Calculated properties

We ran r²SCAN+rVV10 on CrZr2AsSe4 [No. 156] and found that its magnetic moment per atom is 0.00 Bohr magnetons per atom.
When BaSnSb2S6 [R-3] is calculated with DFT-r2SCAN, the volume is 27.2 Å3/atom.
When Tl2TeO6 [No. 60] is calculated with r²SCAN+rVV10, the compression modulus is 145 GPa.
When KNaSiF6 [No. 150] is calculated with DFT-r2SCAN, the magnetic moment per atom is 0.00 Bohr magnetons per atom.
When La2Co2S5 (lanthanum cobalt sulfide) [No. 115] is calculated with r²SCAN+rVV10, the ΔH_f is -1.55 eV per atom.
We ran a learned potential, on a structure that the potential relaxed and DFT didn't on Co5Pd10S2 (cobalt palladium sulfide) [No. 119] and found that its MLIP-relaxed volume (no DFT relaxation) is 14.09 Å3/atom, its energy of formation ΔE_f from a machine-learned interatomic potential at the geometry optimized with that potential rather than DFT is -0.063 eV per atom and its ML-potential decomposition energy (negative if stable, structure relaxed by the potential and not by DFT) is 106 meV per atom.
We ran DFT-r2SCAN on AuNO3 [No. 63] and found that its ΔH_f is -0.09 eV per atom.
When CrNb4Se8 (chromium niobium selenide) [No. 194] is calculated with r²SCAN+rVV10, the volume is 20.2 Å3/atom.
We ran r²SCAN+rVV10 on TiSiOF6 [Cc] and found that its calculated electronic band gap is 2.42 eV.
When MgSn5N4 [P2/m] is calculated with r²SCAN+rVV10, the ρ_calc is 6.44 g/cm³, the signed distance to the hull of all other phases (positive above) is 135 meV per atom, the E_coh per atom is 3.93 eV per atom and the D(E_F) is 0.33 per eV per atom.
We ran DFT-r2SCAN on ZnBe5N4 (zinc beryllium nitride) [No. 156] and found that its ρ_calc is 3.70 g/cm³, its signed distance to the hull of all other phases (positive above) is 56 meV per atom and its E_coh per atom is 4.93 eV per atom.
When MnRu3Si4 [P1] is calculated with DFT-r2SCAN, the maximum on-site magnetic moment is 3.25 Bohr magnetons, the spontaneous magnetization is 0.00 T, the magnitude of the spin polarization at the Fermi level is 0.00 % and the energy advantage of parallel spin alignment over the best alternative arrangement is -35 meV per magnetic atom.